formula; symmetry; system; method; remark; result
B2Ti; P6/mmm; cobalt interstitial migration; HSE06 on r2SCAN geometries; "not checked against measurements; a hybrid on so coarse a k-mesh is unreliable in a metal"; in-plane migration barrier, (001) plane 0.23 eV
amorphous In-Ga-Zn oxide (In:Ga:Zn = 1:2:1); -; "In atom (bonded to 5 O and 1 H; to 5 O without the defect; 1.94 Å from the defect) at an O vacancy holding one H (charge +1; as H on metal; the missing O was bonded to 1 In, 2 Ga and 1 Zn; nearest metals Zn at 1.9 Å, In at 2.0 Å, Ga at 2.4 Å, Ga at 2.9 Å and Ga at 3.2 Å)"; HSE06 on r2SCAN geometries; "such values missed their lab check, which had only other elements; a learned potential made the glass; includes a lasting rearrangement of the glass; the sign means little, as η is near 1"; C_Q (e²qQ/h) of ¹¹⁵In -100 MHz
atomic H adsorbed on Co/Si-terminated CoSi(100) precovered with 12.8 Si per nm²; -; 1.56 nm² cell; optB88-vdW//rev-vdW-DF2; "the same calculation in rev-vdW-DF2 missed its lab check on clean surfaces; the clean surface's cell may differ in width"; coverage-induced change in adsorption energy from the clean surface (positive if weaker) -0.43 eV
hexafluoroacetylacetone (enol) adsorbed on bare β-Ga2O3(010); -; coverage 0.73 per nm², intact; RPBE-D3//r2SCAN+rVV10; "not checked against measurements; the surface is metastable, as it has a lower form; at best metastable, as a reacted form is lower in r2SCAN+rVV10; a bond of the surface opens"; adsorbate binding energy Eb (more negative = stronger binding) -1.41 eV
[HfCl2(H2O)5]²⁺(aq); -; pentagonal bipyramidal, singlet; B3LYP-D4/C-PCM with 12 explicit outer waters; -; "average bond distance r(Hf–Cl) 2.519 Å; mean Hf–O(water) bond distance 2.196 Å; number of hydrogen bonds donated to outer-sphere water molecules 9; number of hydrogen bonds donated to the solute by outer-shell water molecules 1"
Rh cluster of 2 atoms on the Si(111) surface, each top Si site bearing a single CH3; -; lowest form found, unreacted with the surface; rev-vdW-DF2; "the same calculation in r2SCAN+rVV10 missed its lab check; may include a change of the surface itself; an atom lies within the surface; includes the cost of raising sunken adatoms to the surface; rests on an intact structure that is metastable against reacting with the surface"; "Eb = [n E_adatom/slab − E_cluster/slab − (n − 1) E_slab]/n -2.42 eV; ΔE for detaching one adatom to infinite separation on the surface -4.83 eV"
non-crystalline Al3O3N; -; one Ar atom, at one cell's bottleneck, in a ring of 7 Al, 2 N and 5 O atoms, centred 0.81 Å from the nearest atom of the undisturbed glass, closest contact Ar to Al 2.39 Å; rev-vdW-DF2 on r2SCAN+rVV10 geometries; "not checked against measurements; a learned potential made the glass; bonds of the glass change; a lower path may be missing"; "gas permeation barrier, taken as the maximum insertion energy along the easiest path through the glass with respect to the free gas 5.18 eV; bottleneck energy of the easiest diffusion path through the glass, relative to the most stable site 4.03 eV"
clean (110)-oriented NiAl surface; -; "surface Ni atom (bonded to 6 Al and 4 Ni, and to C of the adsorbate; 0.1 Å below the adsorbate-free surface's top heavy atom; one of 2 alike) beside reacted ZnMe2 (split into CH3Zn (on Al and Ni) and CH3 (on Al and Ni)), coverage 1.08 per nm²"; r2SCAN ΔSCF on r2SCAN+rVV10 geometries; "its lab check passed, but had no case like this; other products may be lower"; "EB(Ni 2p3/2) (EF = 0, calibrated to one experimental line) 852.59 eV; ΔBE(Ni 2p3/2) vs. the substrate peak -0.29 eV; ΔBE_initial(Ni 2p3/2) vs. substrate peak -0.21 eV; final-state (screening) contribution to the Ni 2p3/2 binding energy shift from the substrate line -0.08 eV"
gaseous InMe2(StBu); -; name: (tert-butanethiolato)dimethylindium; ωB97M-V//ωB97X-D3(BJ); -; "contribution of sulfur 3p atomic orbitals to the molecular orbital that loses an electron on vertical ionization 87 %; contribution of indium 5p atomic orbitals to the molecular orbital that loses an electron on vertical ionization 6 %; RMS radius of the orbital vacated by vertical ionization 1.5 Å"
gas-phase reaction Hf(OH)2 → Hf(OH) + OH; -; -; ωB97M(2)//PBE0-D3(BJ); "not checked against measurements; spin-orbit coupling is treated only roughly"; bond dissociation enthalpy (BDE) at 298 K 563.2 kJ mol⁻¹
bixbyite In2O3; Ia-3; gallium at the indium position next to an indium vacancy (Ga_In–V_In), charge -3, on the In site with 6 O at 2.18 Å and the In site with 6 O at 2.13 to 2.23 Å, atom: O with 1 Ga at 1.87 Å and 2 In at 2.12 to 2.15 Å, 1.9 Å from the defect; r2SCAN ΔSCF; such values missed their lab check; "O 1s core-level shift (CLS) referenced to the ideal bulk crystal -1.68 eV; O 1s BE shift due to initial-state effects, relative to the perfect lattice -1.84 eV; final-state relaxation contribution to the O 1s BE shift from the perfect-lattice value 0.16 eV"
quartz (O2Si); P3221; oxygen vacancy (V_O), charge 0; r2SCAN; such values missed their lab check; "O 1s initial-state CLS (binding-energy scale, perfect-crystal reference) of one atom at a distance of 2.1 Å from the defect centre -0.01 eV; initial-state O 1s BE shift vs. pristine bulk (one atom at 2.4 Å from the defect center, lower-valued of 2 distinct environments there) -0.03 eV; initial-state O 1s core-level binding energy shift relative to the pristine crystal, averaged over 2 atoms at 2.4 Å from the defect center (higher value of 2 inequivalent site types at that distance) 0.05 eV; O 1s initial-state CLS (binding-energy scale, perfect-crystal reference) of one atom at a distance of 2.5 Å from the defect centre -0.06 eV; O 1s initial-state CLS (binding-energy scale, perfect-crystal reference) of one atom at a distance of 2.6 Å from the defect centre -0.04 eV; O 1s initial-state CLS (binding-energy scale, perfect-crystal reference) of one atom at a distance of 3.3 Å from the defect centre 0.05 eV"
RuO3(OH)(ads) → RuO4(ads) + H(ads) on the Ru(10-11) surface; -; -; harmonic transition-state theory on rev-vdW-DF2; "this method missed its lab check on barriers; the barrier may be far too high, as the path may not begin at the reactant's lowest pose"; log10 kb (s⁻¹ per site, unit coverages) at 300 °C 0.3
AgBi6S9; C2/m; r2SCAN structure, axes b < a < c; LAK + Boltzmann transport with a constant mean free path; "the same calculation in r2SCAN missed its lab check; without dispersion, so weakly bound layers or chains may lie too far apart; so anisotropic that a polycrystal's value can lie far from the mean; numerically unsure, as it hardly conducts in one direction"; apparent carrier concentration from the magnitude of the mean Hall coefficient at 295 K 0.117 ×10²² cm⁻³
amorphous In-Ga-Zn-O (In:Ga:Zn = 5:1:3); -; "O atom (bonded to 2 In and 2 Zn; 3.77 Å from the defect) at an O vacancy holding one H (charge +1; as H on metal; the missing O was bonded to 1 Ga and 2 Zn; nearest metals Ga at 1.8 Å, Zn at 2.0 Å, Zn at 2.3 Å, Zn at 2.9 Å and Zn at 3.2 Å)"; HSE06 on r2SCAN geometries; "such values missed their lab check; a learned potential made the glass"; ¹⁷O quadrupole coupling constant (C_Q) 1.10 MHz
polar orthorhombic (space group No. 29) Hf0.5Zr0.5O2 co-substituted with La (3.12% of cation sites) and Sc (3.12% of cation sites) plus compensating O-site vacancies (1.56% of O sites); -; stress-free, one quasi-random Hf15Zr15LaScO63 cell; r2SCAN+rVV10; -; "cell volume normalized per cation site 33.74 Å³; average anion off-centering along the polar direction, relative to the fluorite sites 0.278 Å"